With Stillinger-Weber (force field), we obtain for Hg4SSe3 (Cm) a mean atomic volume of 27.3 Å^3/atom.